Simulation summary

According to PBEsol, a neutral Mg-on-Zn antisite (site 3 of 4) in MgZn7O8 [Amm2] (32-atom cell, from the pure elements) has a formation energy E$_{f}$ of -2.4 eV. According to r2SCAN, a neutral H interstitial defect ($\mathrm{H_{i}}$) in orthorhombic Ga$_{3}$Sb$_{2}$As [Imm2] (30-atom supercell, referenced to the pure elements) has a formation energy E$_{f}$ of 1.7 eV. According to PET-OMat-S (machine-learned potential), a neutral Ca vacancy in CaBe2Ge2 [P4/nmm] (30-atom cell, from the pure elements) has a formation energy E$_{f}$ of 2.7 eV. According to PBE+D3, the neutral Ga self-interstitial ($\mathrm{Ga_{i}}$) in GaAs (54-atom host supercell, As-rich regime) (remark: doubtful: it includes the strain energy of another functional's geometry) has a formation energy E$_{f}$ of 3.5 eV. According to vdW-DF-C09, a neutral V_{Li} center in layered CoLiO₂ (28-atom cell, from the pure elements) (remark: doubtful: it includes the strain energy of another functional's geometry) has a formation energy E$_{f}$ of 3.0 eV. According to PBEsol, a neutral O monovacancy (VO) (site 4 of 4) in trigonal ordered Cd$_{0.25}$Zn$_{0.75}$O [P3m1] (32-atom supercell, referenced to the pure elements) has a formation energy E$_{f}$ of 4.3 eV. According to MACE-MPA-0 (machine-learned potential), a neutral O monovacancy (VO) (site 7 of 8) in trigonal MgCd$_{3}$Zn$_{4}$O$_{8}$ [P3m1] (48-atom supercell, referenced to the pure elements) has a formation energy E$_{f}$ of 5.1 eV. At the LDA level, a neutral Si vacancy in FeB-type HfSi [Pnma] (32-atom cell, Hf-rich) (remark: doubtful: it includes the strain energy of another functional's geometry) shows a formation energy E$_{f}$ of 1.3 eV. According to r2SCAN, a neutral As monovacancy (VAs) in tetragonal ordered InP$_{0.5}$As$_{0.5}$ [P-4m2] (32-atom supercell, referenced to the pure elements) has a formation energy E$_{f}$ of 2.9 eV. According to PBEsol, the neutral Br self-interstitial ($\mathrm{Br_{i}}$) in trigonal CaH$_{12}$O$_{6}$Br$_{2}$ [P321] (42-atom supercell, referenced to the pure elements) has a formation energy E$_{f}$ of 1.2 eV. At the r2SCAN+D3(BJ) level, a neutral P monovacancy (VP) in trigonal Ga$_{3}$PAs$_{2}$ [P3m1] (24-atom supercell, referenced to the pure elements) (remark: doubtful: it includes the strain energy of another functional's geometry) shows a formation energy E$_{f}$ of 3.6 eV. According to SevenNet-0+D3(BJ) (machine-learned potential), a neutral Mg-on-Al antisite defect (MgAl) in trigonal MgAl$_{2}$SiO$_{6}$ [P-3m1] (40-atom supercell, referenced to the pure elements) has a formation energy E$_{f}$ of 3.1 eV. At the LDA level, a neutral Sb monovacancy (VSb) (site 1 of 6) in trigonal ordered Ga$_{0.5}$Al$_{0.5}$Sb [P3m1] (36-atom supercell, referenced to the pure elements) (remark: doubtful) shows a formation energy E$_{f}$ of 2.7 eV. At the PBE+D4 level, a neutral Te vacancy (next to 3 Ga) in InGaTe2 [P-6m2] (32-atom cell, from the pure elements) (remark: doubtful: it includes the strain energy of another functional's geometry) shows a formation energy E$_{f}$ of 2.2 eV. At the SevenNet-l3i5+D3(BJ) (machine-learned potential) level, the neutral Sn self-interstitial ($\mathrm{Sn_{i}}$) in 1T-SnS$_{2}$ (27-atom host supercell, S-rich regime) shows a formation energy E$_{f}$ of 2.5 eV. At the PET-OMAD-S (machine-learned potential) level, a neutral Al-on-Ga antisite in GaAl2 [C2/c] (36-atom cell, Ga-rich) shows a formation energy E$_{f}$ of -0.1 eV. At the PET-OMat-S (machine-learned potential) level, a neutral Tl monovacancy (VTl) in rhombohedral TlBiS$_{2}$ [R-3m] (28-atom supercell, referenced to the pure elements) shows a formation energy E$_{f}$ of 1.0 eV. According to rev-vdW-DF2, a neutral Se-on-W antisite defect (SeW) (next to 6 S) in monoclinic W$_{2}$Mo$_{2}$S$_{7}$Se [Cm] (24-atom supercell, referenced to the pure elements) (remark: doubtful: it includes the strain energy of another functional's geometry) has a formation energy E$_{f}$ of 6.4 eV. According to PBEsol, a neutral Pd-on-Si antisite defect (PdSi) (site 3 of 4) in monoclinic Pt$_{3}$PdSi$_{4}$ [Pm] (32-atom supercell, referenced to the pure elements) (remark: doubtful) has a formation energy E$_{f}$ of 0.3 eV. At the PBE level, a neutral O monovacancy (VO) (2-fold site) in benitoite-type BaTiSi$_{3}$O$_{9}$ (28-atom supercell, referenced to the pure elements) (remark: doubtful) shows a formation energy E$_{f}$ of 5.5 eV. At the PET-OMat-S (machine-learned potential) level, a neutral In-on-Co antisite in Co3In2S2 [R-3m] (28-atom cell, from the pure elements) shows a formation energy E$_{f}$ of 2.1 eV. At the PBEsol level, a neutral Co monovacancy (VCo) in cubic TiNbCo$_{4}$ [F-43m] (24-atom supercell, referenced to the pure elements) shows a formation energy E$_{f}$ of 2.2 eV. At the PET-OMat-S (machine-learned potential) level, a neutral N monovacancy (VN) in trigonal In$_{3}$NPSb [P3m1] (24-atom supercell, referenced to the pure elements) shows a formation energy E$_{f}$ of -1.0 eV. At the PBE+D3(BJ) level, a neutral Ti monovacancy (VTi) in 1T-TiSe$_{2}$ (27-atom host supercell, Ti-rich regime) shows a formation energy E$_{f}$ of 5.5 eV. At the LDA level, a neutral Mg monovacancy (VMg) (site 2 of 2) in monoclinic ordered Mg$_{0.5}$Zn$_{0.5}$O [C2/m] (32-atom supercell, referenced to the pure elements) shows a formation energy E$_{f}$ of 8.7 eV. At the PBEsol level, a neutral H interstitial defect ($\mathrm{H_{i}}$) in cristobalite SiO$_{2}$ [P4$_{1}$2$_{1}$2] (24-atom host supercell, Si-rich regime) shows a formation energy E$_{f}$ of 2.4 eV. At the LDA level, a neutral Ge monovacancy (VGe) in monoclinic GeSi$_{2}$ [C2/m] (-3% biaxial strain in the (001) plane (cubic {311}), 36-atom supercell, Ge-rich conditions) shows a formation energy E$_{f}$ of 3.1 eV. According to MACE-MPA-0 (machine-learned potential), a neutral Zn vacancy (site 1 of 3) in MgZn5O6 [R3] (24-atom cell, from the pure elements) has a formation energy E$_{f}$ of 4.9 eV. According to PET-OMat-S (machine-learned potential), a neutral H interstitial defect ($\mathrm{H_{i}}$) in monoclinic YTaO$_{4}$ [P2$_{1}$] (24-atom supercell, referenced to the pure elements) has a formation energy E$_{f}$ of 1.1 eV. At the r2SCAN+D3(BJ) level, a neutral Te-on-Sb antisite in BiSbTe3 [C2/m] (30-atom cell, from the pure elements) (remark: doubtful: it includes the strain energy of another functional's geometry) shows a formation energy E$_{f}$ of 1.0 eV. At the PBE+D3(BJ) level, a neutral Te vacancy (site 6 of 6) in BiSb3Te6 [Cm] (30-atom cell, from the pure elements) shows a formation energy E$_{f}$ of 1.9 eV. At the PBE level, a neutral Nb vacancy in NbAs2 [C2/m] (36-atom cell, Nb-rich) shows a formation energy E$_{f}$ of 4.0 eV.